Calculated properties

PBE predicts that the (0001) surface of hcp Li (P63/mmc) (7.6 Å film) has a surface energy σ of 0.52 J/m².

MACE-MPA-0 (machine-learned potential) gives the LiTiO2 (100) surface (I4_1/amd, tetragonal) (t_film = 4.1 Å) a surface energy σ of 0.62 J/m².

r2SCAN gives the PdAg3 (100) surface (I4/mmm, tetragonal) (t_film = 10.3 Å) a surface energy σ of 1.18 J/m².

PET-OMAD-S (machine-learned potential) gives the In2Ga2AlAs5 (11-20) surface (R3m, rhombohedral) (t_film = 4.1 Å) a surface energy σ of 0.51 J/m².

LDA gives the (100) surface of Ru3Co4 (C2/m) (12.4 Å film) a surface energy σ of 3.28 J/m².

RPBE predicts that the cubic aluminum antimonide (110) surface (t_film = 13.1 Å) (remark: doubtful: it includes the strain energy of another functional's geometry) has a surface energy σ of 0.48 J/m².

r2SCAN gives the Al5GaSb6 (010) surface (Cm, monoclinic) (t_film = 6.6 Å) a surface energy σ of 0.69 J/m².

PBE predicts that the (010) surface of TaNb (Cmmm) (13.9 Å film) (remark: doubtful: it includes the strain energy of another functional's geometry) has a surface energy σ of 2.21 J/m².